Simulation summary

Pb2Th5O12 (I4/mmm) was studied in r2SCAN+rVV10 (remark: without LO-TO splitting), where its highest optical phonon frequency at Γ equals 594 cm⁻¹.
Zn3WO6 (R-3) was studied in HSE06 (remark: without LO-TO splitting), where its highest optical phonon frequency at Γ equals 875 cm⁻¹.
calcite-type AlBO3 (R-3c) was studied in r2SCAN+rVV10 (remark: without LO-TO splitting), where its highest optical phonon frequency at Γ equals 1271 cm⁻¹.
Bi(C2O4)F (C2/m) was studied in r2SCAN (remark: without LO-TO splitting), where its highest optical phonon frequency at Γ equals 1658 cm⁻¹.
Within r2SCAN+rVV10, Ba2ZnSb2 (Ibam) (remark: without LO-TO splitting) is found to have a highest optical phonon frequency at Γ of 171 cm⁻¹.
TaO(PO4) (P41) was studied in r2SCAN (remark: without LO-TO splitting), where its highest optical phonon frequency at Γ equals 1178 cm⁻¹.
NaSc(CN2)2 (P2/m) was studied in r2SCAN+rVV10 (remark: without LO-TO splitting), where its highest optical phonon frequency at Γ equals 2082 cm⁻¹.
Na3AsS4 (I-43m) was studied in r2SCAN (remark: without LO-TO splitting), where its highest optical phonon frequency at Γ equals 400 cm⁻¹.
Within r2SCAN, CaSiF6 (R-3) (remark: without LO-TO splitting) is found to have a highest optical phonon frequency at Γ of 714 cm⁻¹.
Ra2YSbO6 (Fm-3m) was studied in r2SCAN (remark: without LO-TO splitting), where its highest optical phonon frequency at Γ equals 722 cm⁻¹.
Na2TiO3 (Imm2) was studied in HSE06 (remark: without LO-TO splitting), where its highest optical phonon frequency at Γ equals 825 cm⁻¹.
LuAu2ScO4 (P2/m) was studied in r2SCAN (remark: without LO-TO splitting), where its highest optical phonon frequency at Γ equals 666 cm⁻¹.
NaBiF4 (R-3m) was studied in r2SCAN (remark: without LO-TO splitting), where its highest optical phonon frequency at Γ equals 435 cm⁻¹.
AcBiO2Se (Amm2) was studied in r2SCAN (remark: without LO-TO splitting), where its highest optical phonon frequency at Γ equals 557 cm⁻¹.
MoO3·H2O (P2_1/c) was studied in r2SCAN+rVV10 (remark: without LO-TO splitting), where its highest optical phonon frequency at Γ equals 3580 cm⁻¹.
CaPb3Br8 (P-43m) was studied in r2SCAN+rVV10 (remark: without LO-TO splitting), where its highest optical phonon frequency at Γ equals 171 cm⁻¹.
SrMgH4 (Cmc2_1) was studied in HSE06 (remark: without LO-TO splitting), where its highest optical phonon frequency at Γ equals 1426 cm⁻¹.
Bi2ZrB2O8 (R-3m) was studied in r2SCAN+rVV10 (remark: without LO-TO splitting), where its highest optical phonon frequency at Γ equals 993 cm⁻¹.
Within HSE06, NaBeH3 (Pnma) (remark: without LO-TO splitting) is found to have a highest optical phonon frequency at Γ of 1893 cm⁻¹.
Within r2SCAN+D4, ZrNI (C2/c) (remark: without LO-TO splitting) is found to have a highest optical phonon frequency at Γ of 652 cm⁻¹.
Within HSE06, CsNbW2O9 (Cmm2) (remark: without LO-TO splitting) is found to have a highest optical phonon frequency at Γ of 977 cm⁻¹.
Sb3O3(BO3) (P6_3/m) was studied in r2SCAN (remark: without LO-TO splitting), where its highest optical phonon frequency at Γ equals 1294 cm⁻¹.
Ga2TeSe4 (I4/m) was studied in r2SCAN+rVV10 (remark: without LO-TO splitting), where its highest optical phonon frequency at Γ equals 289 cm⁻¹.
Within r2SCAN, weberite-type La3TaO7 (remark: without LO-TO splitting) is found to have a highest optical phonon frequency at Γ of 844 cm⁻¹.